Computed values

tetragonal ordered Mg0.8Cd0.2Ag (P4/mmm), In_Mg center (site 1 of 2), doped with 12.5% indium by GGA-PBE → density of states within about 0.4 eV of the Fermi level 0.271 states/eV per atom
SrPd2Ge2 (I4/mmm), neutral H interstitial, 25-atom cell by LAK → density of states within about 0.4 eV of the Fermi level 0.483 states/eV per atom
tetragonal MoGeSi (I4mm), neutral Mo_Si center, cell size N_atoms = 27 by GGA-PBE (remark: doubtful) → density of states within about 0.4 eV of the Fermi level 0.365 states/eV per atom
hexagonal AlCu (P-6m2), Li_Cu center, site fraction 1/18 by GGA-PBEsol (remark: doubtful) → density of states within about 0.4 eV of the Fermi level 0.231 states/eV per atom